Formula	Space group	Functional	Result
monoclinic Mg1 Pd8 Ti2	C2/m	r2SCAN	absorption cross section per particle volume (C_abs/V) for a small sphere immersed in water, 400 to 700 nm 11 μm²/μm³; absorption cross section per particle volume (C_abs/V) for a small sphere immersed in water, 700 to 1350 nm 4.0 μm²/μm³
orthorhombic C2 Ti2 V1	Cmcm	r2SCAN	density of states at the Fermi level 0.51 per eV per atom
HfPdSi	Pnma	r2SCAN	formation energy per atom -1.0 eV/atom
Sc3Al	Pm-3m	r2SCAN	reflectance dip wavelength 400 nm; R at the reflectance dip 38 %